Calculated properties

At the HSE12s level, a neutral strontium-site vacancy (V_Sr) (8-fold site) in Sr3Cr2O8 (space group C2) (periodic cell with 26 atoms) shows a calculated energy separation between the highest filled and lowest empty states of 2.918 eV, a total spin magnetic moment of the cell of 2 μ_B and a largest atomic spin magnetic moment of 1.019 μ_B.
At the HSE06 level, a neutral copper interstitial (Cu_i) in K2Te5 (space group C2/m) (periodic cell with 28 atoms) shows a calculated energy separation between the highest filled and lowest empty states of 0.000 eV.
At the r²SCAN+rVV10 level, a neutral antimony-on-germanium antisite (Sb_Ge) (site 1 of 2) in Ge2Sb4SeTe7 (space group Pm) (periodic cell with 28 atoms) shows a calculated energy separation between the highest filled and lowest empty states of 0.000 eV.
According to HSE06, As substituting for Te (site 6 of 7) in CdHg6Te7 (space group Cm) (1 in 21) has a calculated energy separation between the highest filled and lowest empty states of 0.000 eV.
According to HISS, substitutional germanium on the lithium site (Ge_Li) (site 2 of 2) in hexagonal lithium peroxide (1/16 substitution) has a calculated energy separation between the highest filled and lowest empty states of 2.693 eV, a total spin magnetic moment of the cell of 3 μ_B and a largest atomic spin magnetic moment of 0.472 μ_B.
According to HSE06, substitutional bismuth on the sulfur site (Bi_S) (4-fold site) in Li5PS4Cl2 (space group Amm2) (x_Bi = 6.25%) (remark: doubtful) has a calculated energy separation between the highest filled and lowest empty states of 1.134 eV and a total spin magnetic moment of the cell of 1 μ_B.
According to SOGGA, a neutral Se vacancy in MgCu2SnSe4 (space group I-42m) (32-atom cell) has a calculated energy separation between the highest filled and lowest empty states of 0.146 eV.
According to LDA, a neutral silicon-site vacancy (V_Si) (site 3 of 3) in Sn3Ge2Si3 (space group P3m1) (periodic cell with 32 atoms) has a calculated energy separation between the highest filled and lowest empty states of 0.000 eV.
At the HISS level, a neutral In vacancy (site 3 of 5) in In5GaAl2As8 (space group Pm) (32-atom cell) (remark: doubtful: the moment doesn't fit the electron count, so bands are partly filled on this k-mesh) shows a calculated energy separation between the highest filled and lowest empty states of 0.000 eV, a total spin magnetic moment of the cell of 2.004 μ_B and a largest atomic spin magnetic moment of 0.436 μ_B.
According to WC, the neutral cadmium self-interstitial (Cd_i) in Cd2SeTe (space group P-4m2) (periodic cell with 32 atoms) has a calculated energy separation between the highest filled and lowest empty states of 0.000 eV.
At the PBEsol level, substitutional yttrium on the chromium site (Y_Cr) in C40 chromium disilicide (space group P6222) (x_Y = 11.1%) (remark: doubtful: the moment doesn't fit the electron count, so bands are partly filled on this k-mesh) shows a calculated energy separation between the highest filled and lowest empty states of 0.000 eV.
At the WC level, Ba3ZrFe2O9 (space group P-3m1) (remark: doubtful: the moment doesn't fit the electron count, so bands are partly filled on this k-mesh) shows a calculated energy separation between the highest filled and lowest empty states of 0.000 eV.